{"compound": "monoclinic GaInO3", "space_group": "Cm, No. 8", "method": "DFT (PBEsol)", "density [g/cm³]": 6.445, "⟨dNN⟩ [Å]": 1.955, "unit cell dimension a [Å]": 12.20, "unit cell dimension b [Å]": 3.179, "c-axis lattice parameter [Å]": 6.433, "conventional unit cell angle β [deg]": 106.1}